Simulation summary

compound, space group, functional, bulk modulus [GPa], experiment
orthorhombic ZnSiO3 (zinc metasilicate), Pnma, rigid-ion Morse (force field), 242, ZnSiO3 (high-pressure P21/c clinopyroxene): bulk modulus = 68 GPa (K0 of high-pressure phase)
orthorhombic WV2IrO8, Imm2, GGA-PBEsol, 238, -
MoBrCl3, C2/m, rVV10, 23, -
cubic ScMoCr4, F-43m, HSE06, 233, -
orthorhombic Te2SeO7, Pmn2_1, rVV10, 33, -
In8P5As3, Cm, MACE-MPA-0+D3(BJ) (machine-learned potential), 67, -
tetragonal Sc5Al3, I4/mmm, GGA-PBEsol, 73, -
orthorhombic Sr2Ag, Pnma, GGA-PBEsol, 21, -
Pt12Ni3Cu, P4/mmm, GGA-PBEsol, 269, -
Mg2Cu3P, P63/mmc, PET-OMat-S (machine-learned potential), 95, -
monoclinic Cd4Zn3HgSe4Te4, Cm, Stillinger-Weber (force field), 51, -
monoclinic Sr4Ni2AgAuAl8, Cm, MACE-MPA-0 (machine-learned potential), 53, -